At the derived from a search for surface states (r2SCAN) level, Ca₃CrN₄ (Pmn2₁) (remark: may differ on a face or cut of like energy) shows a surface band gap as a percentage of the bulk gap at the semi-local level of 67 %.

According to r2SCAN+U, MgMn₂SnO₆ (R3) has a maximum local moment m_max of 4.05 Bohr magnetons, a magnetisation μ0M of 0.86 T and a magnetic energy difference ΔE = E_other − EFM (lowest-energy other order) of 23 meV per magnetic atom.

At the DFT-r2SCAN level, interstitial H in wurtzite InN (P63mc) shows a binding energy (BE) of one additional H atom of -0.79 eV, an effective volume of one added hydrogen atom of 11.9 Å3 and a change in total magnetic moment of the cell on adding one H atom of 0.00 Bohr magnetons.

At the an estimate of Ce³⁺'s light (r2SCAN+U ΔSCF and a learned potential's force constants, scaled to measurement) level, SrGa₂S₄ (strontium thiogallate) (Fddd) shows a predicted energy of the 5d–4f luminescence of Ce³⁺ of 2.88 eV.

At the r2SCAN+rVV10 level, a SbTeSe₄(001) slab (P2/m) shows a specific surface energy of 0.18 J/m2.

According to DFT-r2SCAN, CoSi₃₅C₃₆ (P3m1) (remark: the magnetic order is undecided) has a maximum local moment m_max of 0.93 Bohr magnetons, a magnetisation μ0M of 0.02 T, an abs((N_↑ − N_↓)/(N_↑ + N_↓)) at EF of 100 % and a magnetic energy difference ΔE = E_other − EFM (lowest-energy other order) of 0.0 meV per magnetic atom.

According to r2SCAN+rVV10, RbInTe2 (I4/mcm) has an enthalpy of formation of -0.90 eV per atom.

According to PBE0, K₈Li₈Pb₇SnF₄₈ (P312) has an enthalpy of formation of -2.55 eV per atom.

According to r2SCAN+rVV10, Mg₂Ag₅Cd (P4/mmm) has a bulk modulus K of 89 GPa.

According to DFT-r2SCAN, SmSbO4 (P21/c) has a volume per atom of 13.0 Å3/atom.

According to DFT-r2SCAN, a neutral O vacancy in Ba3SrSn4O12 (Pmmm) (O-rich) has a formation enthalpy of 4.38 eV.

At the r2SCAN+rVV10 level, the (001) surface of tetragonal BiOI (P4/nmm) shows an E_vac − E_CBM (semilocal DFT) of 4.54 eV and a semi-local DFT ionization potential (IP) of 6.54 eV.